Within HSE06 on r²SCAN geometries, an O atom (bonded to 1 Ga and 3 Zn; 3.28 Å from the defect) at an O vacancy (charge 0; the missing O was bonded to 1 Ga and 2 Zn; nearest metals Ga at 1.6 Å, Zn at 1.7 Å, Zn at 1.8 Å, In at 3.0 Å and Ga at 3.4 Å) in amorphous oxide with a metal composition of In:Ga:Zn = 5:1:3 (remark: such values missed their lab check; a learned potential made the glass) is found to have a NQCC C_Q for ¹⁷O of -1.71 MHz.
the iron–indium neutral-atom pair in isolation (energies in the center-of-mass system, collision at zero impact parameter, lowest state found) was studied in scalar-relativistic r²SCAN (remark: not checked against measurements), where its r$_{min}$ at 1000 eV equals 0.611 angstrom and its r$_{min}$ at 3000 eV equals 0.4363 angstrom.